DFT results

1. NiV₂ (No. 225), at 3 GPa: DFT-PBE N(E) within ~0.2 eV of EF 1.883 states/eV per atom, avg. Fermi velocity vF 2.369 10⁵ m/s
2. I-AuBr, +2.4% [001]/[100] shear strain: r²SCAN+D3(BJ) directional harmonic mean hole mass ⟨1/mh*⟩⁻¹ 0.473 m0, E_strain 0.044 meV per atom, shear stress σs 0.020 GPa
3. ZnCdMgS₃ (No. 156), under biaxial strain of +1.2% in the (0001) plane: PET-OMat-S+D3(BJ) (machine-learned potential) E_strain 2.182 meV per atom, average in-plane normal stress (+ tensile, − compressive) 1.279 GPa
4. LaTaO4 (Cmc21), +1.2% shear strain between [100] and [010]: PET-MAD-S 1.6+D3(BJ) (machine-learned potential) E_strain 0.363 meV per atom, shear stress σs 0.688 GPa
5. HfCo₂CaO₆ (No. 155): DFT-PBEsol calculated Eg 0.27 eV
6. double perovskite TiLa₂MgO₆: DFT-PBEsol (remark: doubtful) directional harmonic mean hole mass ⟨1/mh*⟩⁻¹ 1.138 m0
7. beta-Sn₃N₄, under uniaxial strain of -0.75% in the [0001] direction: DFT (r2SCAN) E_strain 0.628 meV per atom, longitudinal stress in uniaxial tension (+) or compression (−) -1.681 GPa
8. Na2Mn2AsSb (P4mm), +2.4% uniaxial strain along [110]: DFT-PBEsol maximum local spin moment 3.479 μB, E_strain 2.192 meV per atom, longitudinal stress in uniaxial tension (+) or compression (−) 1.432 GPa
9. CdZnGa4O8 (F-43m), +1.2% uniaxial strain along [110]: DFT-PBEsol E_strain 0.811 meV per atom, longitudinal stress in uniaxial tension (+) or compression (−) 2.105 GPa
10. VZrSi₂ (No. 26): MACE-MPA-0 (machine-learned potential) GH 83.58 GPa, Young's modulus E in the Hill approximation 207.2 GPa
11. Co₂Nb (No. 164): LAK total magnetic moment per atom 1.11 Bohr magnetons per atom
12. PdCoSi₂ (No. 4), under biaxial strain of +3% in the (100) plane: DFT-PBEsol mean atomic volume 12.5 Å³ per atom
13. Rb₂TeO₃ (No. 12), under biaxial strain of +2% in the (010) plane: DFT-PBEsol cell length a 11.86 Å, unit-cell edge length b 6.361 Å, unit-cell edge length c 7.603 Å, volumetric mass density 4.037 g/cc, average nearest-neighbor distance 2.210 Å, shortest O–X distance (X in the first shell) 1.873 Å
14. Sn₃Si₇ (No. 160), under biaxial strain of -2.4% in the (0001) plane: DFT (LDA) E_strain 15.14 meV per atom, average in-plane normal stress (+ tensile, − compressive) -4.372 GPa
15. MgBr₂ (No. 166), cell parameters taken from MgCl₂: GW (G0W0@PBEsol) calculated Eg (direct) 6.813 eV; vs experiment: unstrained MgBr2 (P-3m1): band gap 8.2 eV
16. Ge3S2Te (P-3m1): DFT (r2SCAN) (remark: without LO-TO splitting) highest Γ-point phonon frequency 243 1/cm